Task: estimate the r2SCAN meta-GGA result for AlAu3Zr2 (space group Fmmm).
Answer: resistivity times mean free path along worst axis 32.5 ×10⁻¹⁶ Ω m²

Q: What does r2SCAN meta-GGA give for GaSc4C2Sb (space group P-6m2)?
A: The mean Bader charge (Sc) is 1.65 e, the mean Bader charge (Ga) is -1.21 e, the mean Bader charge (C) is -2.22 e and the mean Bader charge (Sb) is -0.97 e.

Task: estimate the r2SCAN+rVV10 result for LaCeN2I (space group P21/m).
Answer: distance to the next valence band 0.14 eV

Task: estimate the r2SCAN meta-GGA result for YSc2Ag6 (space group C2/m).
Answer: reflectance (450 nm) 48 %, reflectance (550 nm) 52 %, reflectance (633 nm) 52 % and reflectance (650 nm) 52 %

Task: estimate the r2SCAN meta-GGA result for Sc5IrPt2In2 (space group P4/mbm).
Answer: absorption of a small sphere in water (400 to 700 nm) 16 μm²/μm³ and absorption of a small sphere in water (700 to 1350 nm) 4.9 μm²/μm³

Task: estimate the r2SCAN meta-GGA result for CuPd6W (space group P4/mmm).
Answer: states at the Fermi level per eV per atom of its element (W 5d) 0.62, states at the Fermi level per eV per atom of its element (Pd 4d) 0.32 and states at the Fermi level per eV per atom of its element (Cu 3d) 0.28

Task: estimate the r2SCAN meta-GGA result for Pt4SrSi4 (space group I4/m).
Answer: colour CIELAB (L*) 70, colour CIELAB (a*) -1, colour CIELAB (b*) -8 and colour CIELAB (C*) 8

Task: estimate the r2SCAN+rVV10 result for KP15 (space group P-1).
Answer: electrons per atom (filled shells, K 3p) 6.0, band centre from the valence band top (filled shells, K 3p) -13.68 eV, electrons per atom (filled shells, P 3p) 3.4 and band centre from the valence band top (filled shells, P 3p) -3.83 eV

Q: What does r2SCAN meta-GGA give for Au2Pd2Ba3Ge4 (space group Immm)?
A: The electrons per atom (filled shells, Ge 4s) is 1.6, the band centre from the Fermi level (filled shells, Ge 4s) is -8.48 eV, the electrons per atom (filled shells, Ge 4p) is 3.3 and the band centre from the Fermi level (filled shells, Ge 4p) is -2.60 eV.

Q: What does r2SCAN meta-GGA give for BiRh8Y3 (space group R3m)?
A: The volume is 17.6 Å³ per atom.

Task: estimate the r2SCAN meta-GGA result for ErMg2 (space group P63/mmc).
Answer: electrons per atom (filled shells, Er 5d) 2.4 and band centre from the Fermi level (filled shells, Er 5d) -1.22 eV

Task: estimate the r2SCAN meta-GGA result for ScY3La (space group C2/c).
Answer: electrons per atom (filled shells, La 5d) 2.5, band centre from the Fermi level (filled shells, La 5d) -0.96 eV, electrons per atom (filled shells, La 4f) 0.1, band centre from the Fermi level (filled shells, La 4f) -0.57 eV, electrons per atom (filled shells, Y 4d) 2.0 and band centre from the Fermi level (filled shells, Y 4d) -0.90 eV

Task: estimate the r2SCAN meta-GGA result for Zn13Mo (space group C2/m).
Answer: absorption of a small sphere in water (400 to 700 nm) 8.8 μm²/μm³ and absorption of a small sphere in water (700 to 1350 nm) 3.8 μm²/μm³

Q: What does r2SCAN+rVV10 give for Tl3AgS2 (space group C2/m)?
A: The electron mass within layers is 0.46 m_e, the electron density of states mass is 1.3 m_e, the effective density of conduction states at 300 K is 3.6e+19 per cm³, the distance to the next conduction band is 0.50 eV, the hole mass is 0.72 m_e and the hole mass within layers is 1.2 m_e.

Task: estimate the r2SCAN meta-GGA result for Ga2Ca2Ge (space group C2/m).
Answer: interband ε2 (3 eV) 16 and interband ε2 (5 eV) 5.5

Q: What does r2SCAN meta-GGA give for Cr5Mo4 (space group I4/mmm)?
A: The formation energy is 0.12 eV per atom.

Task: estimate the r2SCAN meta-GGA result for Al3CuMg3Si2 (space group P-62m).
Answer: absorption of a small sphere in water (400 to 700 nm) 8.0 μm²/μm³ and absorption of a small sphere in water (700 to 1350 nm) 2.3 μm²/μm³

Q: What does r2SCAN+rVV10 give for La3SbP2 (space group Immm)?
A: The volume is 30.0 Å³ per atom.

Q: What does r2SCAN meta-GGA give for Zn2Ba2O2TeSe (space group P3m1)?
A: The mean Bader basin volume (Ba) is 26.9 Å³, the mean Bader basin volume (Zn) is 15.1 Å³, the mean Bader basin volume (O) is 17.9 Å³, the mean Bader basin volume (Te) is 41.2 Å³ and the mean Bader basin volume (Se) is 34.8 Å³.

Q: What does r2SCAN meta-GGA give for RhFe2Hf3 (space group P4/mmm)?
A: The shear modulus is 72.6 GPa, the Young's modulus is 190 GPa, the Poisson ratio is 0.31, the density is 12.9 g/cm³, the hydrostatic bulk modulus is 167 GPa and the universal anisotropy index is 0.07.

Q: What does r2SCAN meta-GGA give for Ga3Cu4Mg2 (space group Cmce)?
A: The plasma frequency is 5.97 eV, the rms Fermi velocity is 8.17 ×10⁵ m/s, the resistivity times mean free path is 12.3 ×10⁻¹⁶ Ω m², the lowest plasma frequency is 5.25 eV, the highest plasma frequency is 6.94 eV and the resistivity times mean free path along best axis is 9.91 ×10⁻¹⁶ Ω m².

Q: What does r2SCAN+U give for AlFeO4 (space group I41md)?
A: The states at the Fermi level is 0.15 per eV per atom.

Task: estimate the r2SCAN meta-GGA result for PtMoNb6 (space group I4/mmm).
Answer: states at the Fermi level 0.79 per eV per atom

Q: What does r2SCAN+rVV10 give for SrGe2F6 (space group C2/m)?
A: The electrons per atom (filled shells, Ge 4s) is 1.6, the band centre from the valence band top (filled shells, Ge 4s) is -3.98 eV, the electrons per atom (filled shells, Ge 4p) is 1.0, the band centre from the valence band top (filled shells, Ge 4p) is -3.54 eV, the electrons per atom (filled shells, F 2p) is 5.6 and the band centre from the valence band top (filled shells, F 2p) is -4.19 eV.